DFT results

Task: estimate the hybrid DFT (HSE06) result for substitutional tantalum on the silicon site (Ta_Si) in zircon (ZrSiO₄).
Answer: distance between Ta and its nearest neighbor O in the +1 charge state 1.81 Å, off-center distance of the Ta dopant, charge state +1 0.00 Å, distance between Ta and its nearest neighbor O in the 0 charge state 1.86 Å, off-center distance of the Ta dopant, charge state 0 0.00 Å, distance between Ta and its nearest neighbor O in the -2 charge state 1.89 Å and off-center distance of the Ta dopant, charge state -2 0.43 Å

Task: estimate the DFT (r2SCAN) result for substitutional tantalum on the magnesium site (Ta_Mg) in normal spinel magnesium aluminum oxide.
Answer: distance between Ta and its nearest neighbor O in the -1 charge state 1.95 Å and off-center distance of the Ta dopant, charge state -1 0.40 Å